First-principles data

Crystal	System	Functional	Remark	Result
an O vacancy near the interface of amorphous Al2O3 on amorphous In3GaZn2O8	3.2 Å into the amorphous Al2O3 from interface 2, at a site bonded to 3 Al	HSE06	one site in one model; a nearby site is lower; a lower state of another sort isn't counted; not converged with the cell's size; a lower structure may be missing; this method missed its lab check	effective correlation energy U (charge +1) -1.35 eV
N occupying the oxygen site in amorphous 5:1:3 In-Ga-Zn oxide	O site originally coordinated by Ga (1.85 Å) and two Zn (1.94 and 1.95 Å)	DD-PBE0	a learned potential made the glass; not checked against measurements, and a related check on crystals missed; a single hole may be bound too weakly; one site in one model	effective correlation energy U 0.02 eV
oxygen interstitial (O_i) in a-In-Ga-Zn-O with In:Ga:Zn = 2:1:3	at a site where it rests at charge 0 as a peroxide ion, with O bonded to In at 2.15 Å, In at 2.27 Å, and O bonded to Zn at 1.93 Å, Zn at 2.07 Å	DD-PBE0	a learned potential made the glass; not checked against measurements, and a related check on crystals missed; a single hole may be bound too weakly; one site in one model	effective correlation energy U -0.86 eV
N_O in a-InGaZnO4 (cooling rate 3 K/ps)	site-averaged	DD-PBE0	a learned potential made the glass; not checked against measurements, and a related check on crystals missed; a single hole may be bound too weakly	effective correlation energy U 0.01 eV
N occupying the oxygen site in amorphous 4:1:1 In-Ga-Zn oxide	at the position of a host O atom formerly bound to In (2.11 Å), In (2.11 Å) and In (2.11 Å)	r2SCAN	a learned potential made the glass; not checked against measurements, and a related check on crystals missed; a single hole may be bound too weakly; one site in one model; may include the glass's own relaxation	effective correlation energy U 0.70 eV
an interstitial O2 molecule in amorphous In-Zn oxide (In:Zn = 1:1)	at a site beside a void where it rests at charge 0 as a triplet O2 molecule, with O bonded to In at 2.60 Å, and O bonded to Zn at 2.29 Å, Zn at 2.40 Å	r2SCAN	a learned potential made the glass; not checked against measurements, and a related check on crystals missed; one site in one model; includes a lasting rearrangement of the glass; in a larger cell the conduction band may take its electrons	effective correlation energy U 0.56 eV
near-interfacial Si atom occupying one C site in a stack of SiO2 on the polar planes of 4H-SiC	SiO2/4H-SiC(000-1) (C face) interface 2, site in the 4H-SiC 0.4 Å from the interface, 4 Si neighbours	r2SCAN	one site in one model; includes a wider rearrangement of the stack; not converged with the cell's size; the same calculation in HSE06 missed its lab check	effective correlation energy U (charge -1) -1.73 eV
oxygen interstitial (O_i) in a-In-Ga-Zn-O with In:Ga:Zn = 3:1:1	site with a peroxide local minimum at q = 0, O–cation distances 2.11 Å (In) and 2.11 Å (In) at one end, 2.06 Å (Zn) and 2.15 Å (In) at the other	HSE06	a learned potential made the glass; not checked against measurements, and a related check on crystals missed; a single hole may be bound too weakly; one site in one model; a lower form of another sort isn't counted	effective correlation energy U -1.41 eV